DFT results

According to PBE+D3(BJ), a wurtzite BP(10-10) slab (t_film = 8.3 Å) has an electron affinity (EA) of 4.4 eV.
According to PBE, an orthorhombic TaNbO5(100) slab [Pmn2_1, no. 31] (t_film = 5.8 Å) has an electron affinity (EA) of 3.9 eV.
At the rev-vdW-DF2 level, a sheet of Janus PtSSe [P3m1] (1 layer) (remark: doubtful) shows an electron affinity (EA) of 4.2 eV.
At the PBE level, a gamma-TaNO(001) slab (t_film = 12.8 Å) shows an electron affinity (EA) of 4.4 eV.
At the PBE level, an orthorhombic Ta2O5(010) slab [Cmmm, no. 65] (t_film = 13.0 Å) shows an electron affinity (EA) of 4.5 eV. Experimentally, Ta2O5 (phase not stated) has an electron affinity of 3.3 eV.
According to RPBE, a tetragonal ordered Sn0.25Si0.25Ge0.5(110) slab [I-42d, no. 122] (8.4 Å layer with hydrogen surface passivation) has an electron affinity (EA) of 3.3 eV.
According to r2SCAN, a WZ AlAs(11-20) slab (t_film = 6.0 Å) has an electron affinity (EA) of 4.4 eV. When AlAs (F-43m) is measured, the electron affinity is 3.5 eV (300 K).
According to LDA, an atomically thin sheet of orthorhombic ordered InBr0.5I0.5 [Amm2, no. 38] (2 monolayers) (remark: doubtful) has an electron affinity (EA) of 3.3 eV.